HSE06 on r2SCAN geometries gives an O atom (neighbours Zn at 1.93 Å (which has 2 O), Zn at 2.05 Å (4 O), In at 2.14 Å (5 O), In at 2.15 Å (5 O); 3.14 Å from the defect) at an O vacancy (charge 0; the missing O was bonded to 1 In and 3 Zn; nearest metals Zn at 1.5 Å, Zn at 1.7 Å, Zn at 1.8 Å, In at 2.3 Å and Zn at 3.3 Å) in amorphous In-Ga-Zn oxide (In:Ga:Zn = 1:1:4) (remark: such values missed their lab check; a learned potential made the glass) a ¹⁷O C_Q of -3.31 MHz and a η (EFG) of 0.55. r2SCAN+rVV10 gives a single gold atom on the (0001) face of cobalt (adsorbed without reacting with the surface) (remark: this method missed its lab check) a −E_ads, relative to the free atom (positive for stable adsorption) of 3.61 eV. HSE06 predicts that an interstitial H atom complexed with an interstitial F atom in alpha-quartz SiO2 (P3221, #154) (charge -1, spin 1/2, about C1 symmetry, nucleus: O with 2 Si at 1.60 to 1.70 Å, 2.29 Å from the atom with the most spin) (remark: this charge is never the stable one) has a ¹⁷O HFC principal value A_ii (lowest in magnitude) of -22.5 MHz, a ¹⁷O A-tensor eigenvalue of intermediate magnitude of -22.6 MHz, a largest-magnitude principal value of the ¹⁷O hyperfine tensor of -47.8 MHz and a core-polarization contribution to the ¹⁷O isotropic hyperfine coupling constant of 6.21 MHz. rev-vdW-DF2 predicts that monoclinic Pt5P2 (C2/c, #15) has a mean atomic volume of 15.6 Å3/atom.